First-principles data

| compound | space group | functional | result |
|---|---|---|---|
| Mg3Al2N4 | C2/c | r2SCAN | mean atoms-in-molecules (AIM) basin volume for Mg 5.0 Å³; mean atoms-in-molecules (AIM) basin volume for Al 3.7 Å³; mean atoms-in-molecules (AIM) basin volume for N 18.6 Å³ |
| tetragonal OsPtSb$_{2}$Zr$_{2}$ | I$\bar{4}$2d, #122 | r2SCAN | density of states effective mass for electrons 2.0 m_e; effective DOS N$_{c}$ (T = 300 K) 7.2e+19 cm^-3; energy difference between the first and second conduction bands 0.00 eV; effective hole mass 1.2 m_e; hole DOS effective mass 3.3 m_e; N$_{V}$ (300 K) 1.5e+20 cm^-3 |
| tetragonal Hf$_{3}$Rh$_{2}$Ti | P4mm, #99 | r2SCAN | interband contribution to ε$_{2}$ at 0.5 eV 90; interband contribution to ε$_{2}$ at 0.75 eV 43; interband contribution to ε$_{2}$ at 1 eV 29; interband contribution to ε$_{2}$ at 1.25 eV 23; interband contribution to ε$_{2}$ at 1.5 eV 26; interband contribution to ε$_{2}$ at 2 eV 27 |
| tetragonal AlLa$_{5}$Te$_{4}$ | I4/m, #87 | r2SCAN+rVV10 | λ at the reflectance dip 440 nm; reflectivity at the bottom of the spectral dip 20 % |